Calculated properties

Task: estimate the PBEsol on HSE06 geometries result for Tc on In's site in bixbyite In2O3 (Ia-3) (charge +2, spin 1, on the In site with 6 O at a mean 2.19 Å, about C2 symmetry, nucleus: In with 6 O at 2.12 to 2.31 Å, 3.38 Å from the atom with the most spin, mean of 2 alike) (remark: the isotropic part lacks core polarization).
Answer: isotropic ¹¹⁵In hyperfine coupling a 131 MHz and axial ¹¹⁵In hyperfine coupling b (A∥ = a + 2b) 3.37 MHz